Simulation summary

PBE+D3(BJ) predicts that a sheet of alpha-SnO [P4/nmm] (1 layer) has an ionization potential of 5.41 eV. Measurements on SnO (P4/nmm) find an ionisation energy of 4.65 eV (film, p-type, measured in air, photoelectron spectroscopy in air).
LAK gives an atomically thin sheet of BiAgCl4 an ionization potential of 6.50 eV.
HSE06@PBE predicts that monoclinic ordered Ge0.8Si0.2 (100) [#12] (17.1 Å slab, dangling bonds saturated with H) has an ionization potential of 4.73 eV.
r2SCAN gives rhombohedral Ca2PI (11-20) [#166] (4.3-Å-thick slab) an ionization potential of 4.05 eV.
PBE0@PBE predicts that the (001) facet of keatite (SiO2) [#96] (4.6-Å-thick slab) has an ionization potential of 8.29 eV. As measured, SiO2 (amorphous) has an ionisation energy of 9.4 eV.
HSE06@PBE predicts that monoclinic NbTaO5 (010) [#11] (9.6-Å-thick slab) has an ionization potential of 7.44 eV.
r2SCAN predicts that rhombohedral InCuO2 (11-20) [#160] (6.9-Å-thick slab) has an ionization potential of 4.70 eV.
PBEsol gives the (010) surface of InGaS3 [Cm] (7.6 Å film) an ionization potential of 6.26 eV.